PBEsol ΔSCF on r2SCAN geometries run on α-aluminum oxide (R-3c), H interstitial defect complexed with Al-site Hf, charge 0, atom: Al with 1 H at 1.77 Å and 6 O at 1.88 to 2.06 Å, 1.8 Å from the defect (remark: such values missed their lab check, which had only other elements) finished: ΔE_B(Al 2p) relative to the perfect crystal = 0.08 eV